Mo₃Ta₃C (P4/mmm); r²SCAN; E_f: -0.20 eV atom⁻¹
SnFe₂CuC₂O₄F₁₂ (C2/c); r²SCAN+rVV10; E_f: -2.17 eV atom⁻¹
SrLa2CuO5 (P4/mbm); r²SCAN; E_f: -2.85 eV atom⁻¹
InCuGe₂P₄ (P4̄2c); r²SCAN+rVV10; E_f: -0.16 eV atom⁻¹